Q: What does HSE06 give for ZrTiN2 (Pmma)?
A: The calculated band gap is 0.0 eV.

Task: estimate the PBEsol result for La2Pd2SiAs (P-6m2).
Answer: phonon-limited resistivity at 300 K 72 μΩ cm

Task: estimate the PET-OMAD-S (machine-learned potential) result for Nb3Ru2Mo2 (R-3m).
Answer: bulk modulus 227 GPa

Task: estimate the rVV10 result for Hf2ZrSe4Te2 (P3m1).
Answer: density of states within about 0.2 eV of the Fermi level 0.222 states/eV per atom, shear modulus (Hill average) 20.05 GPa, Young's modulus (Hill average) 49.78 GPa, elastic constant C11 88.15 GPa, elastic constant C12 18.65 GPa and elastic constant C13 12.75 GPa

Task: estimate the mBEEF result for NaLiTe (P4/nmm).
Answer: formation energy -1.1 eV/atom

Task: estimate the PBEsol result for Fe3GaAl2 (P4/mmm) (-3.6% biaxial strain in the (001) plane, other dimensions held) (remark: without LO-TO splitting).
Answer: highest zone-center phonon frequency 393 cm-1

Q: What does B3LYP give for TiSi3O8 (C2/m)?
A: The calculated smallest direct gap is 3.847 eV.

Q: What does PBEsol give for Li3CoO4 (Cmmm) (remark: not the ground state)?
A: The shear modulus (Hill average) is 67.71 GPa, the Young's modulus (Hill average) is 168.2 GPa, the largest spin moment on one atom is 1.127 μB, the Poisson's ratio (Hill average) is 0.242, the longitudinal speed of sound in a polycrystal is 7.269 km/s and the transverse speed of sound in a polycrystal is 4.239 km/s.